{"formula": "single interstitial Ir atom in a-SrTiO3", "case": "net charge +1, mean of per-cell minimum-energy sites", "xc": "r2SCAN", "remark": "this method missed its lab check; a learned potential made the glass", "distance between Ir and the closest atom [Å]": 2.02}